r²SCAN gives an ordered alloy formed by replacing 1 out of every 8 Ga atoms with Mn in gallium monoarsenide in F4̄3m (charge-neutral Ga₇MnAs₈ cell with F4̄3m symmetry, under [111] uniaxial tensile stress, remaining stresses zero) a total magnetic moment of the 16-atom cell at a tensile strain of 0% of 4 μB, a total magnetic moment of the 16-atom cell at a tensile strain of 1% of 4 μB, a total magnetic moment of the 16-atom cell at a tensile strain of 2.5% of 4 μB, a total magnetic moment of the 16-atom cell at a tensile strain of 5% of 4 μB, a total magnetic moment of the 16-atom cell at a tensile strain of 7.5% of 4.01 μB and a total magnetic moment of the 16-atom cell at a tensile strain of 10% of 4.03 μB.